VCu5 in Cmmm (on the lattice of VIr5) was studied in DFT-LDA, where its magnetic moment equals 0.42 μB per atom.

cubic Mn7Ru in Im-3m was studied in HSE06 hybrid DFT, where its density of states within about 0.2 eV of the Fermi level equals 0.568 states/eV per atom, its spin polarisation near the Fermi level equals -39.09 % and its largest spin moment on one atom equals 4.314 μB.

MgAs4O8 in P-1 was studied in r2SCAN+D3(BJ) (remark: doubtful: it relaxed to a cell whose proportions differ from the given one's by over 8%), where its formation energy equals -1.41 eV per atom.

Within PET-OMAD-S (machine-learned potential), trigonal Hf3Zr2VN6 in P3m1 is found to have a shear modulus (Hill average) of 137.2 GPa, a Young's modulus (Hill average) of 348.2 GPa, an elastic constant C11 of 455.2 GPa, an elastic constant C12 of 152.2 GPa, an elastic constant C13 of 140.8 GPa and an elastic constant C33 of 476.4 GPa.

Within HSE06 hybrid DFT, trigonal LiMnIrO6 in P312 (remark: doubtful) is found to have a largest spin moment on one atom of 2.849 μB.

Within r2SCAN+rVV10, TiMoReSe6 in Cm (-2.4% biaxial strain in the (010) plane) is found to have a density of states within about 0.2 eV of the Fermi level of 0.222 states/eV per atom, an energy relative to the unstrained cell of 9.247 meV/atom and a mean in-plane stress, positive in tension of -2.946 GPa.

cubic Ni3Si in Pm-3m ([110]–[001] shear strain: +2.4%) was studied in OFR2, where its density of states within about 0.2 eV of the Fermi level equals 0.559 states/eV per atom, its mean Fermi velocity equals 1.527 10⁵ m/s, its energy relative to the unstrained cell equals 2.746 meV/atom and its shear stress equals 3.532 GPa.

AgAlSnS4 in C2 was studied in HSE06 hybrid DFT, where its theoretical smallest direct gap equals 2.058 eV.

Within PBEsol+U, orthorhombic MnSO4 in Cmcm ((001) plane strained biaxially by -2.4%) is found to have a largest spin moment on one atom of 4.698 μB. Experiment gives unstrained MnSO4 (orthorhombic, Cmcm) an ordered moment of 4.8 μB (for Mn, 4.2 K).

Within vdW-DF2, hexagonal In5C3N in P63mc ((10-10) plane strained biaxially by +0.75%) is found to have a theoretical band gap of 0.00 eV.

triclinic Mg2Cd2ZnS5 in P1 (P1 ordering, 60% unlike pairs) was studied in mBEEF (remark: doubtful: it includes the strain energy of another functional's geometry), where its energy relative to the Cm order equals -1.685 meV/atom.

rhombohedral Sn3Zn2SeTe4 in R3m was studied in DFT (PBEsol), where its formation energy equals -0.26 eV per atom.